Simulation summary

Y3Ni8Ag [Cm], neutral Y-on-Ni antisite (site 2 of 4), 36-atom cell, from the pure elements | PET-OMat-S (machine-learned potential) | formation energy: 2.5 eV
AlPS4 [C2/m] | BLYP+D3 (remark: doubtful: it includes the strain energy of another functional's geometry) | formation energy: -0.7 eV/atom
RbCl2F [Cm], (010) facet, 9.2 Å film | PBEsol | theoretical band gap: 2.7 eV
AlB2PAs2 [Imm2], (100) facet, 7.0 Å film | HSE12s | electron affinity: 4.7 eV
Ca2Bi2O7 [Imma] | r2SCAN (remark: doubtful) | hole mass (harmonic mean over directions): 2.124 m_e
Ti3Al [Pmmn], (001) facet, 10.1 Å film | PBEsol | density of states within about 0.2 eV of the Fermi level: 1.211 states/eV per atom
La2PTe [R-3m], neutral Te vacancy, 28-atom cell | r2SCAN+SOC | density of states within about 0.4 eV of the Fermi level: 0.511 states/eV per atom
Ta3Mo13 [Amm2], Sc atom occupying a Ta lattice site (site 1 of 2), 1 in 6 | HSE12s | density of states within about 0.4 eV of the Fermi level: 0.438 states/eV per atom